Simulation summary

DFT-PBEsol predicts that Cs2SnBrI5 [#107] (+1.2% biaxial strain in the (001) plane) has a V/N of 42.4 Å³/atom.